First-principles data

compound & space group & functional & remark & heat of formation [eV/atom] \\
\hline
potassium indium oxide (K$_5$InO$_4$) & P2/m, no. 10 & GGA-PBEsol & - & -1.1 \\
La$_2$CuZn intermetallic & R3m, no. 160 & PET-OMat-S (machine-learned potential) & doubtful: it includes the strain energy of another functional's geometry & -0.2 \\
gold niobium fluoride (AuNbF$_6$) & Fm$\bar{3}$m, no. 225 & GGA-PBEsol & - & -2.4 \\
ordered Sn$_{0.4}$Si$_{0.6}$ & Imm2, no. 44 & GGA-PBEsol & - & 0.1 \\
SnBiO$_2$Br & I4mm, no. 107 & HSE & doubtful: it includes the strain energy of another functional's geometry & -1.2 \\
Ti2MoAu & Ama2 & GGA-PBEsol & - & -0.3 \\
ordered Hf$_{0.5}$Ti$_{0.5}$NiGe$_2$ & P4mm, no. 99 & HSE & - & -0.5 \\
ZrSn$_2$S$_5$Se & P3m1, no. 156 & r2SCAN+rVV10 & - & -1.0 \\